We ran HSE06 on Hg2PtCl7 (space group P-1) and found that its theoretical least direct gap is 1.67 eV.
When CuAlS2 (I-42d) is measured, the band gap is 3.5 eV (chalcopyrite, 298 K) and the density is 3.47 g/cm³ (chalcopyrite). We ran HSE06 on chalcopyrite CuAlS2 (space group I-42d) and found that its theoretical least direct gap is 3.15 eV, its density is 3.44 g/cm³ and its energy above competing phases is -89 meV/atom.
When Na₄CaMoO₆ (space group Fddd) is calculated with r2SCAN, the theoretical least direct gap is 2.84 eV.
When BaCa₄Te₅ (space group R-3m) is calculated with HSE06, the theoretical least direct gap is 3.01 eV.